{"compound": "NaTlSe2", "space_group": "I-42d", "method": "HSE06", "computed minimum direct energy gap [eV]": 1.50}
{"compound": "NaCuHfSeS2", "space_group": "Cmcm", "method": "r2SCAN", "splitting between the top two valence bands at the VBM [eV]": 0.40, "minimum energy separation to the next conduction band for states near the CBM [eV]": 0.00, "minimum energy spacing between the highest and second-highest valence bands near the band edge [eV]": 0.27, "energy of the lowest opposite-spin conduction state above the conduction band minimum [eV]": 0.00, "energy separation between the VBM and the opposite-spin valence band edge [eV]": 0.00, "averaged effective mass of the heavier carrier type (electron or hole) [m_e]": 0.69}
{"compound": "PbLa₂Se₄", "space_group": "No. 122", "method": "r2SCAN+rVV10", "net magnetic moment μ [Bohr magnetons per atom]": 0.00}
{"compound": "RhNbO₄", "space_group": "No. 35", "method": "vdW-DF-cx", "crystal density [g/cc]": 6.48, "electronic density of states at the Fermi level N(EF) [per eV per atom]": 0.253}
{"compound": "ordered Ba₀.₅Sr₀.₅Ga", "space_group": "No. 38", "method": "linear response in LDA", "largest Stoner product": 0.73}
{"compound": "Hg2S3O10", "space_group": "P2/c", "method": "r2SCAN", "crystal density [g/cc]": 4.58, "energy relative to competing phases [meV/atom]": 23, "energy of cohesion [eV atom⁻¹]": 3.64}
{"compound": "La₂SiHI", "space_group": "No. 12", "method": "a learned potential, which relaxed it where DFT didn't", "MLFF-relaxed volume [Å3/atom]": 25.60, "E_form (relaxed and evaluated with an ML potential) [eV atom⁻¹]": -1.013, "energy above hull after MLIP-only relaxation [meV/atom]": 49}
{"compound": "KBaAs", "space_group": "No. 216", "method": "the Bethe-Salpeter equation (on r2SCAN's bands)", "BSE binding energy of the lowest singlet exciton [eV]": 0.379, "E(first bright exciton) − E(S1) [meV]": 98, "splitting between the lowest singlet and the first non-dark singlet [meV]": 70, "total oscillator strength f_tot of the first bright exciton [per nm³]": 0.17, "oscillator strength of the first bright exciton along its strongest polarization direction [per nm³]": 0.2, "singlet–triplet exchange splitting of the lowest exciton [meV]": 14.8}
{"compound": "AgAl2AsSe2", "space_group": "I-4m2", "system": "temperature: 300, carriers: holes, doping: 19", "method": "phonons at Γ and the response to a field (r2SCAN+rVV10)", "static dielectric constant εs (AMSET input)": 8.8, "effective PO phonon energy ħω_PO [meV]": 35}
{"compound": "NbSBr₂", "space_group": "No. 5", "method": "r2SCAN+D4", "crystal density [g/cc]": 4.40, "energy relative to competing phases [meV/atom]": 145}
{"compound": "Ca₃Pd₇B₂", "space_group": "No. 166", "method": "r2SCAN", "net magnetic moment μ [Bohr magnetons per atom]": 0.00}
{"compound": "C15 LaPt₂", "space_group": "No. 227", "method": "r2SCAN", "formation enthalpy [eV atom⁻¹]": -1.16}